LiPd2Sn [Fm-3m] by PBEsol => formation energy per atom -0.7 eV per atom
monoclinic NbWTi2O8 [Pm], neutral vacant O site (site 3 of 8), 24-atom supercell, referenced to the pure elements by PBEsol (remark: doubtful: it includes the strain energy of another functional's geometry) => E<sub>f</sub> 6.1 eV
α-lithium metagallate(11-20) slab, d<sub>slab</sub> = 8.7 Å by r2SCAN+D3(BJ) => CBM depth below vacuum 2.9 eV
α-quartz silicon(IV) oxide(0001) slab [No. 154], d<sub>slab</sub> = 5.5 Å by RPBE (remark: doubtful: it includes the strain energy of another functional's geometry) => surface formation energy 2.2 J m-2; vs lab value: SiO2 (quartz, P3121): mean surface energy = 0.78 J/m² (powder)
In [I4/mmm], (110) surface, 9.7 Å film by PBE => surface formation energy 0.3 J m-2; vs lab value: In (I4/mmm): mean surface energy = 0.63 J/m² (generally measured just below the melting point)
ordered Ge<sub>0.5</sub>Si<sub>0.5</sub>O<sub>2</sub>(001) slab [No. 14], d<sub>slab</sub> = 9.4 Å by r2SCAN => CBM depth below vacuum 4.3 eV
Ti<sub>3</sub>S<sub>4</sub>(0001) slab [No. 176], d<sub>slab</sub> = 5.0 Å by PET-MAD-S 1.6 (machine-learned potential) => surface formation energy 1.0 J m-2
Hf3Mo2WN6 [P-62m] by vdW-DF-C09 => DOS near E<sub>F</sub> (about ±0.4 eV) 0.474 states/eV per atom